DFT results

hydrolysis of the In–As bond in the InAs cluster model In(OH)₂(H₂O)-AsH₂ by H2O in aqueous solution (neat H₂O, hydrolytic route, 6 added explicit H₂O) was studied in r²SCAN-D4/SMD//B3LYP-D4 (remark: this method missed its lab check; the change with temperature is unreliable; the metal has fewer neighbors than in many solids, so may react far more easily than its film; the metal may hold too few waters; ωB97M-V's barriers on metals are below measured ones), where its log10 of the Eyring rate per bond in s⁻¹ (80 °C, in pure water) equals -0.9 and its log10 of the Eyring rate per bond in s⁻¹ (160 °C, in pure water) equals 1.5.